With DFT (LDA), we obtain for polar orthorhombic ZrO2 (space group Pca2_1) with 6.25% of the cations replaced by Sc and 3.12% by W (σ = 0, single SQS configuration, Zr29Sc2WO64) (remark: not checked against measurements) a Hill bulk modulus of 217 GPa and a Hill shear modulus of 108 GPa.
With DFT-r2SCAN, we obtain for an O atom (bonded to 1 In and 2 Ga; 3.02 Å from the defect) at an O vacancy holding one H (charge +1; as H on metal; the missing O was bonded to 1 In and 2 Ga; nearest metals Ga at 1.6 Å, In at 2.3 Å, Ga at 2.7 Å, Ga at 2.9 Å and Ga at 3.2 Å) in amorphous In-Ga-O with In:Ga = 1:5 (remark: not checked against measurements; a learned potential made the glass; includes a lasting rearrangement of the glass; without the cell's charged background, about 0.2 eV higher per unit of positive charge; with the core hole its sign may differ) an initial-state O 1s binding-energy shift (relative to its element's mean in the defect-free film) of 0.14 eV and an initial-state O 1s binding-energy shift (relative to the same atom without the defect) of 0.15 eV.
Calculations on N_O–C_N in Si2N2O (Cmc21, #36) (charge +1, spin 1/2, about C1 symmetry, nucleus: Si with 1 O at 1.62 Å and 3 N at 1.72 to 1.76 Å, 5.57 Å from the atom with the most spin) with DFT-HSE06 yield a net spin on the atom (in its Voronoi cell) of 0.004 electrons, a net s spin on the atom (in its PAW sphere) of 0.001 electrons, a net p spin on the atom (in its PAW sphere) of 0.002 electrons and a net d spin on the atom (in its PAW sphere) of 0.001 electrons.
With DFT-HSE06, we obtain for O on N's site next to Si on Al's site in wurtzite AlN (P63mc) (charge +1, spin 1/2, about Cs symmetry) (remark: this charge is never the stable one) a net spin on all the Al atoms of 0.09 electrons, a net spin on all the N atoms of 0.25 electrons, a net spin on all the O atoms of 0.16 electrons and a net spin on all the Si atoms of 0.50 electrons.
With HSE06 on r2SCAN+rVV10 geometries, we obtain for layered hexagonal (held flat) AlN with Ga on 8.33% of the cation sites and Y on 8.33% of the cation sites (stress-free, one quasi-random Al40Ga4Y4N48 cell) (remark: this method missed its lab check) a calculated band gap (counting any defect levels) of 3.9 eV.
With harmonic transition-state theory on optB88-vdW//rev-vdW-DF2, we obtain for the decomposition of HCOOH* to HCOO* + H* on the (10-15) surface of ruthenium precovered with ethylbenzene at 1.8 molecules per square nanometer (1.69 nm² cell, PhEt: ethylbenzene) (remark: the same calculation in rev-vdW-DF2 missed its lab check on clean surfaces' barriers; any barrier to entering the layer is left out) a log10 of the reaction probability per collision from the gas (300 °C, if the layer doesn't block it) of 0.0.
With DFT-r2SCAN, we obtain for a Ga atom (bonded to 4 O; 3.28 Å from the defect) at an O vacancy holding two H (charge +2; as one H on metal and a hydroxyl; the missing O was bonded to 2 Ga and 1 Zn; nearest metals Ga at 1.5 Å, Zn at 2.4 Å, Ga at 2.5 Å, Zn at 3.1 Å and Zn at 3.3 Å) in amorphous Ga-Zn-O with Ga:Zn = 1:1 (remark: such values missed their lab check; a learned potential made the glass) a quadrupole coupling C_Q of ⁷¹Ga of 18.3 MHz and a field-gradient asymmetry η of 0.26.
With DFT-r2SCAN, we obtain for a free-standing (101) slab, 0.66 nm thick, of Ru2Al3 (I4/mmm, #139) (11-layer slab, Al-terminated on both sides, outermost Al–Al interlayer spacing 0.58 Å before relaxation) (remark: not checked against measurements) an excess energy over the bulk crystal (0 K, surplus atoms referred to Al metal) of 0.458 eV/atom and an excess energy per nominal surface area (0 K, surplus atoms referred to Al metal) of 1.80 J/m².
Calculations on B diffusion along the coincidence interface between W (110) and the N-terminated (111) face of TiN (14:13 supercell match, relative rotation 0.8°, with the strain (0.8% and -2.2%) applied to TiN) with RPBE (remark: the same calculation in r2SCAN missed its lab check; an idealized interface) yield a segregation energy from its most stable site in bulk W (negative if bound) of -1.84 eV.
With DFT-r2SCAN, we obtain for Ag on an interstitial site at the Te core of the interstitial-type Frank partial dislocation in CdTe (F-43m, #216) (partial with b = 1/3⟨111⟩ bounding a (111) stacking fault, ξ ∥ ⟨110⟩, lowest-energy core of those found, 1 defect per 18.5 Å of line length) a distance from Ag to its nearest atom (in the bulk, charge +1) of 2.89 Å and a Löwdin charge of Ag (in the bulk, charge +1) of 0.49 e.
Calculations on an O atom (bonded to 3 Ga at 1.86 to 1.94 Å) (the lower in coupling of 2 such) in Ga2O3 (amorphous) (pristine structure from quench run 6) with r2SCAN with semicore states (remark: such values missed their lab check; a learned potential made the glass) yield a quadrupole coupling C_Q of ¹⁷O of 5.41 MHz.
With HISS, we obtain for interstitial C near the nitrided SiO2/4H-SiC(11-20) interface (2.3 Å into the 4H-SiC from interface 2, bonded to 1 C + 1 N + 1 Si at charge +2, bonded to 4 Si at charge -1) (remark: one site in one model; the defect moves or rebonds away from this site; the same calculation in HSE06 missed its lab check) a transition level above valence band of 4H-SiC (+1/0) of 1.33 eV.
With DD-PBE0 on HSE06 geometries, we obtain for C on O's site next to Ti on Zr's site in monoclinic ZrO2 (P21/c) (charge +1, spin 1/2, on the O site with 3 Zr at a mean 2.09 Å, about C1 symmetry, nucleus: Zr with 7 O at 2.03 to 2.38 Å, 3.16 Å from the atom with the most spin) (remark: this charge is never the stable one) a net spin on the atom (in its Voronoi cell) of 0.019 electrons.
Calculations on gaseous RuH2(PF3)4 (10 Pa in N2 diluent (100 Pa)) with unimolecular rate theory on r2SCAN-D4//PBE0-D3(BJ) (remark: the same calculation in ωB97M-V missed its lab check on main-group rates) yield a log10 of an upper bound on the total one-step unimolecular decomposition rate in s⁻¹ (200 °C) of -0.1 and a log10 of an upper bound on the total one-step unimolecular decomposition rate in s⁻¹ (300 °C) of 2.9.
With PBEsol ΔSCF on r2SCAN geometries, we obtain for an O atom (bonded to 2 Si at 1.61 to 1.65 Å with an angle of 144°; 2.7 Å from the defect's centre; 4.7 Å into the amorphous SiO2 from the electrode's outer plane) at N on O's site (2.1 Å into the amorphous SiO2 from the electrode's outer plane) in a stack of metal-insulator-metal stack of amorphous HfO2 and amorphous SiO2 with TiN(001) electrodes (oxygen excess of 1.7 nm⁻²) (remark: atoms' shifts narrowly missed their lab check; one small model of the interface; the stack has a lower, rebuilt form; the oxide's binding energies are probably too high) a core-level O 1s binding energy (from the Fermi level, calibrated to one measured line) of 532.09 eV.
Calculations on the Ru/o-ZrO2/Ru stack in short circuit ((111)-oriented Pca2_1 film, (0001)-oriented metal) (6 cation planes thick, hcp Ru strained to fit the film, abrupt single-domain model, polarization counted from cubic fluorite, with 1/2 F added for each outermost cation at its top interface, polarized away from the top interface) with r2SCAN+rVV10 (remark: not checked against measurements) yield an out-of-plane polarization in the film's middle as a share of the bulk's of 107 %.
With DFT-r2SCAN, we obtain for Mn substituting for Si at the coincidence interface of Si-terminated CoSi2(111) with Ru(0001) (one solute atom per 0.86 nm², matched at 7:13 surface cells, rotated by 5.2°, Ru strained by 2% and 2%) (remark: not checked against measurements; an idealized interface, with no sites tried inside the Ru; the conductor would break within itself first) a free-surface segregation energy from a substitutional site in bulk CoSi2 (negative if bound) (solute on the Ru fracture surface) of 1.25 eV.
Calculations on an adatom of In on free-standing monolayer 1T-ZrSe2 with rev-vdW-DF2 yield a most stable charge with Fermi level in mid gap of 1 e.
Calculations on the point defect Sn_Si in Pd2Si (P-62m, #189) (lowest-energy inequivalent site, rich limits bounded by the elemental phases or spontaneous vacancy formation, competing compounds not considered) with PBEsol on r2SCAN geometries (remark: not checked against measurements) yield a solution energy (Pd-rich, Sn from bulk Sn) of -1.63 eV and a solution energy (Si-rich, Sn from bulk Sn) of 0.66 eV.
With LAK ΔSCF on r2SCAN geometries, we obtain for a Ti atom (bonded to 3 N at 2.07 to 2.11 Å and 1 O at 2.15 Å; 4.1 Å from the defect's centre; in the electrode's outer plane that the polarization points away from) at F on O's site (1.4 Å outside the electrode's outer plane that the polarization points away from) in a stack of TiN(111)/o-Hf0.5Zr0.5O2/TiN(111) capacitor (remark: atoms' shifts narrowly missed their lab check; one small model of the interface; atoms move off their sites; the stack's own moments are left out) a core-level Ti 2p binding-energy shift (relative to the same atom without the defect) of -0.16 eV.
Calculations on an extra Ir atom in organosilicate glass (SiCOH) with one methyl group to three Si (charge +2, Fermi level at mid-gap, mean over cells' lowest sites) with r2SCAN+rVV10 on r2SCAN geometries (remark: not checked against measurements; the glass is a bond-switching model) yield a solution energy (against bulk Ir) of 7.94 eV and a solution energy (against a free Ir atom) of 0.36 eV.
With DFT-r2SCAN, we obtain for interstitial Nb in NiSi2 (Fm-3m) (remark: not checked against measurements) a solution energy (against bulk Nb) of 0.25 eV.
With r2SCAN+rVV10, we obtain for an adsorbed copper cluster of 5 atoms on clean monoclinic WO3(001) (lowest-energy structure found, unreacted with the surface) (remark: this method missed its lab check) a binding energy per atom against isolated adatoms (positive if bound) of -0.40 eV, an energy to detach one atom as an isolated adatom of -0.63 eV, an energy per atom relative to the bulk metal of 1.04 eV, a binding energy per atom against free atoms (positive if bound) of 3.10 eV and an energy to split into adsorbed clusters of 3 and 2 atoms of -0.15 eV.
Calculations on the reaction Si-O + H2 → Si-H + H-O of one molecule with one Si-O bond in amorphous Si4O5N2 (at one 1.62 Å bond picked as typical, with the attacked Si bonded to 3 O and 1 N, and the leaving O to 2 Si at an angle of 124° to the bond) with transition-state theory on r2SCAN+rVV10 (remark: not checked against measurements; a learned potential made the glass; the attacked bond doesn't fully break; no tunnelling or back reaction) yield a log10 of the prefactor in s⁻¹ (including the zero-point term, 900 °C) of 10.0.